{"compound": "PbSi2Ge2C5", "space_group": "R3m", "method": "GFN1-xTB (tight binding)", "hole mass (harmonic mean over directions) [m_e]": 1.044, "energy of mixing from PbSi4C5 and PbGe4C5 in the R3m structure [meV/atom]": -39.61}
{"compound": "lead tetrafluoride (PbF4)", "space_group": "I4/mmm", "method": "PBE+D3", "remark": "doubtful", "hole mass (harmonic mean over directions) [m_e]": 3.550}